* BiIn2PdSn (P3m1), on the lattice of CuIn2SnBi: DFT-HSE06 (remark: doubtful: a control may not isolate what it is meant to, or may not be quite as described) lowest optical-branch frequency at the BZ center (negative for an imaginary mode) 55.37 1/cm
* Fe2Ge4IrRuSr2 (C222): DFT-r2SCAN (remark: doubtful; without LO-TO splitting) maximum zone-center phonon frequency (no LO-TO splitting) 253 1/cm
* GaIr3 (P4/mmm): DFT-PBEsol electron-phonon resistivity at 300 K 14.4 uOhm cm
* Au4GePd4 (I4/mmm): DFT-r2SCAN mass per unit volume 14.62 g/cm³, average nearest-neighbour interatomic distance 2.711 Å, a 8.283 Å, lattice parameter c 4.258 Å, ⟨dNN⟩ (Au site, 12-fold coordination) 2.834 Å